* GaTi3O [Cmcm], Nb substituting for Ti (NbTi) (site 2 of 2), 1 in every 18 substituted: HSE06 electronic DOS in a window of about ±0.4 eV centered on the Fermi energy 0.426 states/eV per atom
* PtIr2Sc4 [R-3m]: r²SCAN-L (remark: doubtful: it includes the strain energy of another functional's geometry) heat of formation -1.05 eV atom⁻¹